First-principles data

| Crystal | Symmetry | System | Theory | Result |
|---|---|---|---|---|
| LaY2AuO6 | P-1 | - | DFT-HSE06 | calculated energy gap 3.39 eV |
| MoB2S4 | R3 | - | r2SCAN+rVV10 | net spin moment 0.00 μ_B/atom |
| Ga3HgMgAs3Se2 | Cm | - | r2SCAN+rVV10 | calculated Eg^dir 0.90 eV |
| Zn2Be | P4/mmm | - | OFR2 | calculated energy gap 0.00 eV |
| TcReC | P6_3mc | - | DFT-r2SCAN | theoretical density 14.39 g cm⁻³; signed distance to the hull of all other phases (positive above) -6 meV atom⁻¹; atomisation energy per atom 7.23 eV per atom; N(EF) 0.28 per eV per atom |
| InNi2Sc2 | Cmmm | - | DFT-PBEsol | volume 17.0 Å³/atom |
| MgLa2SiO6 | R-3 | - | r2SCAN+U | calculated Eg^dir 4.63 eV |
| As2Se2S | C2/m | (201) surface plane | r2SCAN+D4 | surface energy 0.19 J m⁻² |
| Cs2ThO3 | Cmcm | - | r2SCAN+rVV10 | net spin moment 0.00 μ_B/atom |
| LiTlBa2Mg4W2O24P4 | C2/m | - | r2SCAN+rVV10 | E_f -2.60 eV per atom |
| PbInPdRhBa | P4/nmm | - | DFT-r2SCAN | theoretical density 8.91 g cm⁻³; signed distance to the hull of all other phases (positive above) 100 meV atom⁻¹; atomisation energy per atom 3.88 eV per atom; N(EF) 0.47 per eV per atom |
| W3Mg3La4O18 | P-1 | - | DFT-HSE06 | E_f -2.89 eV per atom |